At the r2SCAN+rVV10 level, EtOH adsorbed on hydroxylated monoclinic HfO2(-111), with 2.3 terminal OH, 2.3 bridging OH and 2.3 H2O per nm² (coverage 0.76 per nm², intact) (remark: not checked against measurements) shows an adsorption energy (negative if bound) of -1.26 eV.